DFT results

an isolated pair of neutral In and Tl atoms, lowest electronic state found, the interaction energy over the bare nuclei's repulsion / scalar-relativistic r2SCAN (remark: not checked against measurements) / screening function Φ(R = 0.9 Å) 0.00831 / screening function Φ(R = 1 Å) 0.00590 / screening function Φ(R = 1.1 Å) 0.00424
amorphous InGaZnO4 generated with a cooling rate of 270 K/ps, Zn atom (bonded to 4 O; 3.50 Å from the defect) at interstitial H (charge +1; as a hydroxyl; nearest metals Zn at 2.4 Å, In at 2.6 Å, Ga at 2.6 Å, In at 2.8 Å and In at 2.9 Å) / DFT (r2SCAN) (remark: such values missed their lab check; a learned potential made the glass) / C_Q (e²qQ/h) of ⁶⁷Zn -21.4 MHz / electric field gradient asymmetry parameter 0.65
gas-phase reaction MoOF4 + SiH(OSiH3)3 → MoO(Si(OSiH3)3)F3 + HF, second reactant: a molecular model of a hydride; surface modeled: silica / transition-state theory with Eckart tunneling on PBE0-D3(BJ)//ωB97X-D3(BJ) (remark: not checked against measurements; another of the model's groups binds in the highest saddle, which may lie too low) / log10 of the high-pressure-limit rate constant (cm³ molecule⁻¹ s⁻¹) at 100 °C -37.1 / log10 of the high-pressure-limit rate constant (cm³ molecule⁻¹ s⁻¹) at 200 °C -32.5 / log10 of the high-pressure-limit rate constant (cm³ molecule⁻¹ s⁻¹) at 300 °C -29.5 / log10 of the high-pressure-limit rate constant (cm³ molecule⁻¹ s⁻¹) at 400 °C -27.3
gas-phase dissociative ionization e⁻ + SiCpMe2 → SiCpMe⁺ + CH3 + 2 e⁻ / PBE0-D3(BJ)//ωB97X-D3(BJ) (remark: not checked against measurements) / thermodynamic threshold energy at 0 K 9.15 eV